Au₂Ir₂RhZr (C2/m, monoclinic)
functional: r²SCAN
atomic volume: 16.1 Å³/atom